{"formula": "chlorine ingress at the Co/Si-terminated (110) face of CoSi2", "case": "θ_Cl = 1.2 atoms/nm², lowest surface minimum → lowest subsurface minimum ≤ 2.15 Å deep", "xc": "BEEF-vdW on rescaled rev-vdW-DF2 geometries", "remark": "not checked against measurements; a lower route may have been missed; the saddle leads to a state with a displaced host atom", "overall barrier height excluding zero-point energy [eV]": 6.47}
{"formula": "Pd(111) whose terrace holds 1.0 Cl atoms per nm²", "case": "etch step *PdCl + *Cl → PdCl2(g) (the Pd is an adatom, and takes Cl from the terrace), cell area 1.05 nm²", "xc": "r2SCAN+rVV10", "remark": "not checked against measurements; a higher saddle may lie on the way; r2SCAN+rVV10's magnetism here may be an artefact; the open-shell product is less sure", "overall energy barrier, desorption included (largest energy rise from any state to any later state) [eV]": 4.29}
{"formula": "hydrogen-terminated silicon (110) with one Si-H bond per top-layer atom", "case": "etch step (*Si)(*SiH)2Si• + CCl4(g) → (*Si)(*SiH)2SiCl + CCl3(g) (the dangling bond taking Cl from CCl4), in-plane cell area of 1.25 nm²", "xc": "HSE06-D3(BJ)//r2SCAN+rVV10", "remark": "this method missed its lab check on barriers; no saddle was found; semilocal DFT tends to lower or remove radicals' barriers; the barrier from the intact adsorbed state is unknown", "overall activation energy (maximum energy rise from any state to any later state, desorption included) [eV]": 0.34}
{"formula": "N diffusion into the stepped Mo(321) surface", "case": "initial state: most stable surface site, final state: most stable subsurface site down to 2.15 Å, moving atom: the most weakly adsorbed of 3 N per cell (5.4 nm⁻²), others remain adsorbed", "xc": "rev-vdW-DF2", "remark": "not checked against measurements; a whole plane shifted sideways, so it may depend on the slab's size; the highest saddle may be that of a move along the surface; the saddle leads to a state with another adatom moved", "overall barrier height excluding zero-point energy [eV]": 1.76, "ΔE_ZPE (transition state minus initial state) [eV]": -0.02, "attempt frequency at 300 °C [s⁻¹]": 7.5e+12}
{"formula": "chlorine-passivated Si0.5Ge0.5(100)-2×1 surface with a single Cl bonded to every dimer atom", "case": "etch step (*Ge)GeCl3 + *Si-Cl → *Ge-*Si + GeCl4(g), where the two that stay were already bonded before the step (GeCl4 leaving, with a neighbour's Cl; once the site has reacted with 2 HCl), site: Ge, initial bonds (Å): Cl 2.15, Cl 2.15, Cl 2.16, Ge 2.49, bond broken: 2.49 Å, cell area: 1.22 nm²", "xc": "rev-vdW-DF2//r2SCAN+rVV10", "remark": "r2SCAN+rVV10 missed its lab check on barriers; a better way to the gas may need less; includes the strain of a crowded layer; one random arrangement of the alloy", "overall activation energy (maximum energy rise from any state to any later state, desorption included) [eV]": 1.75}
{"formula": "Ge(100)(2×1) with two H atoms per dimer (one on each Ge)", "case": "etch step (*Ge)2(*GeH)Ge• + Cl2(g) → (*Ge)2(*GeH)GeCl + Cl(g) (the dangling bond taking Cl from Cl2), in-plane cell area of 1.28 nm²", "xc": "RPBE//r2SCAN+rVV10", "remark": "r2SCAN+rVV10 missed its lab check on barriers; no saddle was found; other bonds change too; semilocal DFT tends to lower or remove radicals' barriers; the barrier from the intact adsorbed state is unknown", "overall activation energy (maximum energy rise from any state to any later state, desorption included) [eV]": 1.37}
{"formula": "penetration of atomic oxygen into the silicon-terminated (10-12) surface of TaSi2", "case": "weakest-bound O_ads of 10 per cell (9.8 atoms nm⁻²), starting in the first 2.15 Å below the surface and ending 2.15–4.3 Å below it, both at minimum-energy sites, coadsorbates staying on the surface", "xc": "rev-vdW-DF2", "remark": "not checked against measurements; the saddle leads to a state with a displaced host atom", "overall barrier height excluding zero-point energy [eV]": 3.84, "ΔE_ZPE (transition state minus initial state) [eV]": -0.03, "attempt frequency at 300 °C [s⁻¹]": 6.9e+12}
{"formula": "migration of atomic oxygen out toward the stepped (211) face of iridium", "case": "adsorbed oxygen at 5.5 atoms per nm² (4 per cell), only the most loosely bound atom below the surface, moving from its most favorable site between 2.15 and 4.3 Å deep to the most favorable one at most 2.15 Å deep", "xc": "BEEF-vdW on rescaled rev-vdW-DF2 geometries", "remark": "not checked against measurements", "overall barrier height excluding zero-point energy [eV]": 1.92}
{"formula": "bare hexagonal La2O3(0001)", "case": "etch step *OH + *OH → *O + H2O(g) (H2O forming from OH and a neighbouring OH; once the site has reacted with 2 HBr), 1.20 nm² cell", "xc": "HSE06-D3(BJ)//r2SCAN+rVV10", "remark": "not checked against measurements; a higher saddle may lie on the way; includes a rearrangement after desorption; the initial surface may have a lower form", "overall activation energy (maximum energy rise from any state to any later state, desorption included) [eV]": 1.58}
{"formula": "otherwise clean InN(11-20)", "case": "reaction NH3(g) + C2H5* → NH2* + C2H6(g) (exchange with a surface group; the molecule's H atom bonds to the surface group's C atom, and the rest of the molecule stays on the surface) at a surface In atom, a neighbouring N bears H, 1.40 nm² cell", "xc": "rev-vdW-DF2//r2SCAN+rVV10", "remark": "not checked against measurements; the barrier may be largely the molecule's release from another site; the path ends above the lowest product, and the step's own rise may be far lower", "overall activation energy, largest rise from any state to a later one, with desorption included [eV]": 1.71}
{"formula": "(101) face of low cristobalite (SiO2) bearing 4.9 Cl atoms per nm²", "case": "etch step (*O)3SiCl + HF(g) + HF(g) → (*O)2SiClF + *OH + HF(g) (HF breaking the Si-O back bond, with a second HF as the proton's relay), in-plane cell area of 1.63 nm²", "xc": "HSE06-D3(BJ)//r2SCAN+rVV10 with a CCSD(T) cluster correction", "remark": "r2SCAN+rVV10 missed its lab check on barriers; a better way to the gas may need less", "overall activation energy (maximum energy rise from any state to any later state, desorption included) [eV]": 1.19}
{"formula": "GaAs(110) with OH singly bound to each top Ga and H singly bound to each top As", "case": "etch step *Ga + *OH + HCl(g) + H2O(g) → *Ga-Cl + H2O(g) + H2O(g) (HCl turning OH into H2O, with H2O as the proton's relay), cell area 1.35 nm²", "xc": "ωB97M-V//r2SCAN+rVV10", "remark": "not checked against measurements; a better way to the gas may need less; a higher saddle may lie on the way; a lower path may exist; the saddle covers only a later part of the step; the saddle may be that of another motion; the surface is metastable, as it has a lower form", "overall energy barrier, desorption included (largest energy rise from any state to any later state) [eV]": 1.33}
{"formula": "β-Si3N4(0001) terminated with 6.0 NH2/nm² and 6.0 NH/nm²", "case": "etch step (*N)2(*NH)Si(NH2) + HF(g) + H2O(g) → (*N)2SiF(NH2)···*NH2 + H2O(g) (HF adding across the Si-N back bond (to *NH), with H2O as the proton's relay), cell area 1.50 nm²", "xc": "ωB97M-V//r2SCAN+rVV10", "remark": "r2SCAN+rVV10 missed its lab check on barriers; a better way to the gas may need less; a lower path may exist", "overall energy barrier, desorption included (largest energy rise from any state to any later state) [eV]": 2.00}
{"formula": "(10-10)-oriented AlN functionalized with a single NH2 at every surface Al site and a single H at every surface N site", "case": "reaction N-H* + BCl3 → N-BCl2* + HCl (first ligand exchange), simulation cell of area 0.93 nm²", "xc": "rev-vdW-DF2//r2SCAN+rVV10", "remark": "r2SCAN+rVV10 missed its lab check on barriers; the path ends above the lowest product, and the step's own rise may be far lower", "overall activation energy (maximum energy increase from any state to any later state, including desorption) [eV]": 1.23}
{"formula": "RuAl(110), terrace coverage 9.0 F/nm²", "case": "etch step *RuF3 + *F → RuF4(g) (the Ru is an adatom, and takes F from the terrace), cell area 1.00 nm²", "xc": "rev-vdW-DF2//r2SCAN+rVV10", "remark": "not checked against measurements; a structure isn't fully relaxed; includes a rearrangement of the surface; its electronic state is in doubt; other bonds change too; r2SCAN+rVV10's magnetism here may be an artefact; the open-shell product is less sure; the saddle may be that of another motion", "overall energy barrier, desorption included (largest energy rise from any state to any later state) [eV]": 5.56}
{"formula": "oxygen ingress at the Si/Ti-terminated (210) face of TiSi", "case": "axes b < c < a, 1.0 O atoms/nm², from its most stable site up to 2.15 Å deep to that 2.15 to 4.3 Å deep", "xc": "BEEF-vdW on rescaled rev-vdW-DF2 geometries", "remark": "not checked against measurements; a host atom moved far off its site", "overall barrier height excluding zero-point energy [eV]": 1.18}